Simulation summary

PET-MAD-S 1.6 (machine-learned potential) gives ε-cobalt monosilicide (biaxially strained by -2% in the (001) plane) an energy relative to the unstrained cell of 11.03 meV/atom and a mean in-plane stress, positive in tension of -8.762 GPa.
EAM (force field) gives MoNi3 (Pmmn) (+0.75% shear strain between [010] and [001]) (remark: doubtful: it relaxed to a cell whose proportions differ from the given one's by over 8%) an energy relative to the unstrained cell of -0.087 meV/atom and a shear stress of -0.137 GPa.
PET-OMAD-S (machine-learned potential) predicts that monoclinic aluminium niobate (biaxially strained by +1.5% in the (100) plane) has an energy relative to the unstrained cell of 5.220 meV/atom and a mean in-plane stress, positive in tension of 4.615 GPa.
Tersoff (force field) predicts that Ge15Si (P3m1) (biaxially strained by -1.2% in the (0001) plane) has an energy relative to the unstrained cell of 3.970 meV/atom and a mean in-plane stress, positive in tension of -2.369 GPa.
PET-OMAD-S (machine-learned potential) predicts that Ga5P2Bi3 (Imm2) (biaxially strained by -3% in the (100) plane) has an energy relative to the unstrained cell of 14.00 meV/atom and a mean in-plane stress, positive in tension of -2.849 GPa.
PBEsol gives Al4PSb3 (Pmm2) (+2% biaxial strain in (001), no Poisson relaxation) an energy relative to the unstrained cell of 8.485 meV/atom and a mean in-plane stress, positive in tension of 2.473 GPa.
PBE predicts that Ba2PbSnO6 (P4/mmm) (biaxially strained by -3% in the (001) plane) has an energy relative to the unstrained cell of 24.27 meV/atom and a mean in-plane stress, positive in tension of -8.671 GPa.
PET-MAD-S 1.6 (machine-learned potential) gives cubic barium chloride (-1.5% uniaxial strain parallel to [001]) an energy relative to the unstrained cell of 0.929 meV/atom and a uniaxial stress, positive in tension of -0.619 GPa.